{"formula": "CdLi4B4 (0001) surface", "sg": "P-3m1", "xc": "r2SCAN", "work function Φ [eV]": 2.5}
{"formula": "Hf3Cl10", "sg": "C2/m", "xc": "r2SCAN, of the electrons alone, at long wavelengths", "birefringence": 0.884, "refraction index": 2.050}